Calculations on Al2Ca5As6 in Pbam, #55 with HSE06 yield a theoretical lowest direct bandgap of 0.95 eV.